{"formula": "LuScGe2O7", "sg": "C2", "xc": "DFT (LDA)", "remark": "doubtful: it includes the strain energy of another functional's geometry", "formation energy [eV/atom]": -2.86}
{"formula": "BaLi₄Y₄", "sg": "I4/mmm, no. 139", "xc": "DFT-PBEsol", "formation energy [eV/atom]": 0.29}